DFT results

rev-vdW-DF2 gives (CH3)3CNH2* → CH3C(CH2)(CH3)NH2* + H* on Ir(111) precovered with 6.8 Cl/nm² (lateral cell area: 1.03 nm²) a stretched C-H bond length in the TS geometry (bond breaking) of 1.57 Å, a ν‡ (magnitude of the imaginary frequency, fixed slab) of 714 cm⁻¹, a net adsorbate charge at the transition state from Bader analysis of 0.38 e and a zero-point energy correction to the forward activation energy of -0.12 eV.